DFT results

r2SCAN predicts that a free-standing 0.97 nm diameter [0001] nanowire of Pt2Al3 (space group P-3m1) (24 atoms per repeat, as Al14Pt10) has a fractional coordination loss 1 − ⟨Z⟩/Z_bulk of the ideal cut (neighbors within 3.09 Å) of 25 % and a ratio of undercoordinated to total atoms Nuc/N_tot for the ideal bulk truncation of 75 %.